Compound; Space group; Case; Method; Remark; Result
FeBr(CO)2⁻ formation through loss of neutral CO in DEA to gaseous FeBr(CO)3; -; -; ωB97M-V//ωB97X-D3(BJ); "not checked against measurements; the double hybrid and the other functionals disagree; a ground state's spin is unsure; spin-contaminated"; thermochemical threshold energy at 0 K -1.32 eV
gaseous ScH; -; name: scandium monohydride; binary-encounter-Bethe (BEB) theory on Hartree-Fock orbitals with an ωB97M-V threshold; "not checked against measurements; its ionization threshold is unsure; Hartree-Fock's electronic state may differ from DFT's; a ground state's spin is unsure; spin-contaminated"; "peak total electron-impact ionization cross section 5.81 Å²; electron energy at the peak of the ionization cross section 39 eV"
acid hydrolysis of the Si–Si bond in the silicon cluster model Si(SiH3)F2-SiH3 by H3O⁺ in aqueous solution; -; 3 additional explicit water molecules, 1 M etchant, direct pathway without adduct formation; ωB97M-V/SMD//B3LYP-D4; "this method missed its lab check; probably too high, as the hydronium must stay beside the bond"; "Gibbs energy barrier at 25 °C (largest rise from the reactants or any minimum reached first) 150.3 kJ/mol; log10 of the Eyring rate per bond in s⁻¹ (25 °C, 1 mol/L of etchant) -13.5; log10 of the second-order Eyring rate constant per bond in L mol⁻¹ s⁻¹ (25 °C, dilute limit) -13.5"
cerium-doped tetragonal-phase Hf0.5Zr0.5O2 (P42/nmc), doping level 6.25% of cation sites; -; polar-phase (001) in-plane lattice, ε∥ = -2%, this phase in its lowest-energy epitaxial orientation, single quasirandom Hf15Zr15Ce2O64 supercell; PBEsol; the same calculation in r2SCAN+rVV10 missed its lab check; "mean static permittivity (at fixed strain) 43.4; static permittivity normal to the film (at fixed strain, with its fourfold axis in the film's plane) 56.4; lowest principal static permittivity (at fixed strain) 21.0; middle principal static permittivity (at fixed strain) 52.6; highest principal static permittivity (at fixed strain) 56.5"
HfO2:La,Ce (P21/c monoclinic), La on 6.25% and Ce on 3.12% of cation sites, compensating vacancies on 1.56% of O sites; -; zero external stress, random alloy modelled by one Hf29La2CeO63 SQS; r2SCAN+rVV10; -; "density 9.790 g/cm³; effective polar phonon frequency 324 cm-1"
amorphous multicomponent oxide with In, Ga and Zn cations in a mole ratio of 3:1:2; -; "Zn atom (bonded to 4 O; 3.59 Å from the defect) at an O vacancy holding two H (charge 0; as two H on metals; the missing O was bonded to 4 In; nearest metals In at 1.9 Å, In at 2.2 Å, In at 2.4 Å, In at 2.4 Å and Ga at 3.4 Å)"; r²SCAN; "not checked against measurements; a learned potential made the glass; with the core hole its sign may differ"; "initial-state Zn 1s binding-energy shift (relative to its element's mean in the defect-free film) 0.11 eV; initial-state Zn 1s binding-energy shift (relative to the same atom without the defect) -0.15 eV"
Si at the Σ5 (310)[001] symmetric tilt grain boundary in fcc Al; -; substituting for Al, 0.99 solute atoms per nm²; PBEsol + Landauer transport; "the same calculation in r2SCAN missed its lab check on pure metals' clean boundaries; may not be converged"; "specific resistance added to the clean boundary's 0.003 fΩ m²; specific resistance 0.321 fΩ m²; mean electron reflection probability 32.7 %; Landauer conductance per area 1.020 ×10¹⁵ S/m²"
amorphous multicomponent oxide with In, Ga and Zn cations in a mole ratio of 5:1:6; -; "Ga atom (neighbours O at 1.81, 1.82 and 1.84 Å; H at 1.67 Å; nearest metal In at 3.12 Å; 1.66 Å from the defect) at an O vacancy holding two H (charge +2; as one H on metal and a hydroxyl; the missing O was bonded to 2 In and 1 Ga; nearest metals Ga at 1.7 Å, In at 2.1 Å, Zn at 3.2 Å, In at 3.3 Å and Zn at 3.4 Å)"; HSE06 on r2SCAN geometries; "such values missed their lab check; a learned potential made the glass"; "quadrupole coupling C_Q of ⁷¹Ga 17.7 MHz; field-gradient asymmetry η 0.64"
AlN(0001) with 75% of the top-layer Al atoms terminated by NH2 and 25% by NH3; -; etch step *Al + *NH2 + HF(g) → *Al-F + NH3(g) (HF turning NH2 into NH3), computational cell spanning 1.00 nm² in the surface plane; r2SCAN+rVV10; "the polar slab has an unscreened field; the saddle covers only a later part of the step"; change in the cell's outward dipole (at the transition state, from the surface before the step) -0.02 e Å
Pd2PbBi; Cm; r2SCAN-relaxed structure, c < a < b; HSE06 + Boltzmann transport with a constant relaxation time; "the same calculation in r2SCAN missed its lab check on Hall coefficients for a constant mean free path; the mean Hall coefficient's sign depends on the scattering that is assumed"; ordinary weak-field Hall coefficient at 295 K (negative if electron-like) (averaged over directions) -0.757 ×10⁻¹⁰ m³/C
gas-phase reaction AlH2 → AlH + H; -; -; PBE0-D3(BJ); not checked against measurements; "bond dissociation enthalpy at 298 K 210.3 kJ/mol; reaction entropy at 298 K and 1 bar 89 J/(mol K)"
the gas-phase ion-pair formation e⁻ + SiH3(CH2tBu) → SiH2(CH2tBu)⁺ + H⁻ + e⁻; -; -; PBE0-D3(BJ)//ωB97X-D3(BJ); not checked against measurements; thermochemical threshold energy at 0 K 9.87 eV
dissociative ionization of gaseous GaH2(NH3) to GaH2⁺ + NH3 + 2e⁻ by electron impact; -; -; B2GP-PLYP-D3(BJ)//ωB97X-D3(BJ); not checked against measurements; thermochemical threshold energy at 0 K 7.65 eV
N2H4 on the (0001) face of hydroxylated hexagonal La2O3 with 10.0 OH/nm²; -; associative (non-dissociative) adsorption at 0.83 nm⁻²; rev-vdW-DF2//r2SCAN+rVV10; "not checked against measurements; distant slab atoms move, so it may depend on the cell's size; one of several forms of this termination; the surface is metastable, as it has a lower form; a bond of the surface opens"; adsorption energy (negative if bound) -0.89 eV
gaseous SiMe3(NCO)⁺; -; doublet, cation of: (isocyanato)trimethylsilane; ωB97X-D3(BJ); -; largest C-Si-N angle 115 degrees
the reaction cyclo[C(CC)CCHCHCHCH]* → cyclo[C(CC)CCCHCHCH]* + H* on Ru(10-15); -; -; RPBE//rev-vdW-DF2; -; activation barrier from the adsorbed reactant 0.69 eV